DFT-r2SCAN predicts that a Ga atom (bonded to 4 O; 2.96 Å from the defect) at an O vacancy (charge 0; the missing O was bonded to 1 In and 2 Ga; nearest metals Ga at 1.6 Å, Ga at 1.7 Å, In at 2.0 Å, Ga at 3.0 Å and Ga at 3.3 Å) in amorphous In-Ga-Zn oxide (In:Ga:Zn = 1:4:1) (remark: not checked against measurements; a learned potential made the glass; with the core hole its sign may differ) has an initial-state Ga 1s binding-energy shift (relative to its element's mean in the defect-free film) of 0.08 eV and an initial-state Ga 1s binding-energy shift (relative to the same atom without the defect) of -0.07 eV. DFT-r2SCAN gives an O atom (bonded to 2 Ga and 1 Zn; 2.99 Å from the defect) at an O vacancy holding one H (charge -1; as H on metal; the missing O was bonded to 1 In and 3 Zn; nearest metals In at 1.6 Å, In at 1.8 Å, Zn at 2.0 Å, Zn at 3.6 Å and In at 3.9 Å) in amorphous InGaZnO4 (cooled at 270 K/ps) (remark: such values missed their lab check; a learned potential made the glass; metals trap two of the electrons, and in HSE06 such forms are almost never as stable as charge +1; includes a lasting rearrangement of the glass) a quadrupole coupling C_Q of ¹⁷O of -3.07 MHz and a field-gradient asymmetry η of 0.89. r²SCAN+rVV10 gives WF6 on the hydroxylated (0001) surface of hexagonal La2O3 carrying 10.0 OH groups per nm² (intact molecule, surface coverage 0.83 nm^-2) (remark: partly dissociated, with a bond stretched by over 18%; one of several forms of this termination; the surface is metastable, as it has a lower form; a bond of the surface opens) a shortest bond from adsorbate F to surface La of 2.57 Å, a shortest bond from adsorbate W to surface O of 1.73 Å, a shortest hydrogen bond (O-H···F, from the surface's H to the acceptor) of 1.94 Å and a largest change in W-F bond length on adsorption of 0.365 Å. r²SCAN + Landauer transport gives C interstitial at the asymmetric 86° (8 -9 1 5)/(4 -3 -1 -15) grain boundary in hcp Ru (site 8 of 84, sorted from most to least stable with an ML potential, 0.97 solute atoms nm⁻²) (remark: this method missed its lab check on pure metals' clean boundaries) a specific resistance added to the clean boundary's of 0.012 fΩ m², a specific resistance of 0.826 fΩ m², a mean electron reflection probability (incident from the (8 -9 1 5) grain) of 54.6 %, a mean electron reflection probability (incident from the (4 -3 -1 -15) grain) of 60.5 % and a Landauer conductance per area of 0.6965 ×10¹⁵ S/m². DD-RSH-CAM predicts that substitutional N on the O site in ferroelectric lithium tantalate [R3c, #161] has a distance from the N atom to its nearest neighbour, O (charge +5) of 1.22 Å, a displacement of the N atom from the lattice site (charge +5) of 1.52 Å, a distance from the N atom to its nearest neighbour, O (charge +4) of 1.33 Å, a displacement of the N atom from the lattice site (charge +4) of 1.55 Å, a distance from the N atom to its nearest neighbour, Ta (charge -1) of 1.87 Å and a displacement of the N atom from the lattice site (charge -1) of 0.04 Å. r²SCAN ΔSCF on r²SCAN+rVV10 geometries gives a C atom (bonded to 3 H and C; one of 3 alike) of intact adsorbed AlEt3 on CH3-terminated amorphous SiO2 (4.1 Si-CH3 nm⁻²) (areal coverage of 0.69 per square nanometer) (remark: not checked against measurements; one small patch, and a learned potential made the glass; at best metastable, as a reacted form is lower) a core-level C 1s binding-energy shift (relative to C bonded to 3 H and C in gaseous AlEt3) of -1.53 eV, an initial-state part of the C 1s shift (relative to C bonded to 3 H and C in gaseous AlEt3) of -0.72 eV and a final-state (screening) part of the C 1s shift (relative to C bonded to 3 H and C in gaseous AlEt3) of -0.81 eV. r²SCAN+rVV10 gives the band of the antisymmetric Hf-N stretch of N bonded to two C and Hf (mixed with the rock of CH3 bonded to N; one mode per cell) at the reacting site after the step N-H* + Hf(NMe2)4 → N-Hf(NMe2)3* + HNMe2 on AlN(10-10) passivated with one NH2 group on every outermost Al and one H atom on every outermost N (simulation cell of 0.9 nm²) (remark: noisy force constants; the product may have lower forms) a Cartesian force constant between the bond's two atoms (along the bond) of 13.5 eV/Å². optB88-vdW on rev-vdW-DF2 geometries predicts that an ordered monolayer of the alkyne C8H6 (R-C≡CH → RCC* + ½ H2, R = phenyl) on bare Cu(111) (3.64 molecules per nm², 1 per cell) (remark: this kind of calculation missed its lab check; such changes were mostly too negative; noisy by about 0.05 eV) has a change in work function on coating of -1.50 eV. transition-state theory on optB88-vdW//r²SCAN+rVV10 gives (cyclopentadienyl)trimethoxohafnium adsorbed on a full inhibitor layer of acetic acid (bound by AcOH + NH2* → C2H3O2* + NH3; 4.3 per nm²), less one molecule per cell, on amorphous Si3N4 surface with 4.3 NH2 nm⁻² and 4.3 NH nm⁻² (1.16 nm² supercell, gas pressure 10 Pa) (remark: not checked against measurements; one patch of a glass that a learned potential made; the slab has a lower form; with estimated vibrations) a log10 of the equilibrium fractional coverage by the intact molecule, ignoring reactions (250 °C) of -3.4. ωB97M-V/SMD//B3LYP-D4 with no outer waters predicts that [CdCl2(H2O)4] (solvent: water) (singlet octahedral complex) has a lowest Wiberg bond order from Cd to Cl of 0.23, a highest Wiberg bond order from Cd to Cl of 0.24 and a Wiberg bond order from Cd to water of 0.07. r²SCAN ΔSCF on r²SCAN+rVV10 geometries predicts that a C atom (in C2H6Al; bonded to 3 H and Al, and to W of the surface) of the adsorbed product of the step AlMe3 → AlMe2* + Me* on clean (110) surface of tungsten (areal coverage of 0.88 per square nanometer) (remark: its lab check passed, but had no case like this; the product may have lower forms) has a core-level C 1s binding energy (from the Fermi level, calibrated to one measured line) of 283.42 eV. ωB97M-V/SMD//B3LYP-D4 with 12 explicit outer waters predicts that the aqueous equilibrium [Ge(OH)4] + C2H4O2 ⇌ [Ge(C2H3O2)(OH)3(H2O)] (ligand, in any protonation state: acetate) (remark: not checked against measurements, and ωB97M-V/SMD's mean absolute error on binding constants is 1.8 log units) has a log10 of the equilibrium constant at 25 °C of -1.1 and a standard Gibbs energy of reaction at 25 °C of 6.4 kJ/mol. rev-vdW-DF2//r²SCAN+rVV10 predicts that the reaction Zr* + F* + HNMe2(g) → Zr(NMe2)* + HF(g) at the added Zr atom (originally bonded to 6 F) on β-ZrF4(100) with one added ZrF4 unit (cell area 1.54 nm²) (remark: not checked against measurements) has a reaction energy of the ligand's uptake of 0.74 eV. PBE0-D3(BJ)//ωB97X-D3(BJ) gives neutral loss of H2O on electron ionization of gaseous BCl2(OH2) (products: BCl2⁺ + H2O + 2 e⁻) (remark: not checked against measurements) a thermochemical threshold energy at 0 K of 7.82 eV. PBEsol + Kubo-Greenwood predicts that randomly placed Ru atoms on Si sites in Ru2Si [Pnma] (6.2 per 100 lattice sites, or 19% of the Si sites, atoms at rest, averaged over directions) (remark: not checked against measurements) has a residual resistivity of 137 μΩ cm and a residual resistivity per defect concentration of 22 μΩ cm per % of sites. HISS gives a vanadium interstitial defect in germanium (Ge) (net magnetization 3 μB (q = +2), 4 μB (q = +1)) (remark: this method missed its lab check) a transition level above valence band (+2/+1) of 0.47 eV and a transition level below conduction band (+2/+1) of 0.60 eV. RPBE on rescaled r²SCAN geometries gives an unsupported (100) film with a thickness of 0.76 nm, made of rhodium (Rh) [Fm-3m, #225] (4 layers of atoms, upper face decorated with ordered oxygen adatoms (6.9 nm⁻²), J ∥ [001], T = 300 K) (remark: not checked against measurements; for the clean film: functionals differ widely on its moments) a ratio to the clean film's ballistic conductance (along the same crystal direction) of 0.688. LAK + defect scattering theory predicts that Be at a substitutional site in niobium (Nb) [Im-3m, #229] has a residual resistivity in the dilute limit of 4.90 μΩ cm per at.%. DFT-HSE06 gives monoclinic P21/c ZrO2 with 6.25% Si substitution on the cation sublattice and 1.56% uncompensated vacancies on the O sublattice (fully relaxed Zr30Si2O63 supercell, one special quasi-random structure) (remark: not checked against measurements) a calculated band gap (counting any defect levels) of 3.4 eV. DFT-r2SCAN gives lanthanum on hafnium's site in a stack of monoclinic HfO2(001) sandwiched between TiN(111) electrodes (interface 1, 2.7 Å from the electrode's outermost plane, site with 6 O neighbours, 6.3×10¹³ per cm²) (remark: one site in one model) a number of Bader electrons that the electrode gains from the defect of 0.43, a length of the La atom's shortest bond, to O of 2.29 Å and a Bader charge of the La atom of 1.90 e. binary-encounter-Bethe (BEB) theory on Hartree-Fock orbitals with an ωB97M-V threshold predicts that gaseous Ru(CO)2(PH3) (name: dicarbonyl(phosphine)ruthenium) (remark: not checked against measurements; Hartree-Fock's electronic state may differ from DFT's) has an electron-impact ionization rate coefficient (Maxwellian electrons, kT = 2 eV) of 1.1e-15 m³/s, an electron-impact ionization rate coefficient (Maxwellian electrons, kT = 3 eV) of 5.8e-15 m³/s, an electron-impact ionization rate coefficient (Maxwellian electrons, kT = 5 eV) of 2.8e-14 m³/s and an electron-impact ionization rate coefficient (Maxwellian electrons, kT = 10 eV) of 1.2e-13 m³/s. transition-state theory on HSE06-D3(BJ)//r²SCAN+rVV10 gives tetrakis(dimethylamido)hafnium adsorbed on a full inhibitor layer of hexanethiol (bound by HexSH + OH* → C6H13S* + H2O; 4.2 per nm²), less one molecule per cell, on a-HfO2 slab with 6.7 surface OH per nm² (1.19 nm² supercell, gas pressure 10 Pa) (remark: not checked against measurements; one patch of a glass that a learned potential made; the reference layer relaxed to a lower form; with estimated vibrations) a log10 of the equilibrium fractional coverage by the intact molecule, ignoring reactions (250 °C) of -8.4. harmonic transition-state theory on optB88-vdW//rev-vdW-DF2 predicts that SiH4(ads) → SiH3(ads) + H(ads) on Mo(110) at a N(CH3)2 precoverage of 4.5 nm⁻² (A = 1.12 nm²) (remark: the same calculation in rev-vdW-DF2 missed its lab check on clean surfaces' barriers; the layer rearranges into a higher form than its reference, and a lower one may exist) has a log10 of the backward rate constant in s⁻¹ (300 °C, per site at unit coverages) of 1.5 and a log10 of the reaction probability per collision from the gas (300 °C, if the layer doesn't block it) of 0.0. DFT-r2SCAN predicts that the 12 O atoms (those within 4 Å of the defect) at an O vacancy (charge 0; the missing O was bonded to 2 In, 1 Ga and 1 Zn; nearest metals In at 1.4 Å, Ga at 1.6 Å, In at 2.5 Å, Zn at 2.6 Å and Ga at 3.7 Å) in amorphous 1:3:2 indium-gallium-zinc oxide (remark: not checked against measurements; a learned potential made the glass) has a mean initial-state O 1s binding-energy shift (relative to the same atoms without the defect) of 0.05 eV.